| crystal | symmetry | method | remark | formation energy [eV/atom] |
|---|---|---|---|---|
| ordered Sn0.5Ge0.5Se | #26 | LDA | - | -0.28 |
| Mg2SnGeO6 | R3 | LDA | doubtful: it includes the strain energy of another functional's geometry | -2.42 |
| LiAgCS3 | #9 | PBEsol | - | -0.21 |
| Lu3In2N5 | #12 | SevenNet-l3i5 (machine-learned potential) | - | -1.06 |
| Ge2ScGaTe5 | #156 | rev-vdW-DF2 | - | -0.43 |
| TaAl5 | #182 | PET-MAD-S 1.6 (machine-learned potential) | - | -0.21 |
| HfWN2 | #174 | r2SCAN | doubtful: it includes the strain energy of another functional's geometry | -1.19 |
| ZnPb4SSe4 | #107 | PET-MAD-S 1.6 (machine-learned potential) | doubtful: it includes the strain energy of another functional's geometry | -0.61 |